La2RuAlO6 in P4/mmm; r2SCAN (remark: doubtful); largest spin moment on one atom: 0.683 μB
BeCdNCl in P3m1; HSE06@PBE; computed smallest direct gap: 1.512 eV
ordered Hg0.375Zn0.625S in Pm; PBE; computed band gap: 1.12 eV
Pb2SSe in Pmm2; PBE; lowest optical phonon at the zone centre (negative if imaginary): -36.59 cm⁻¹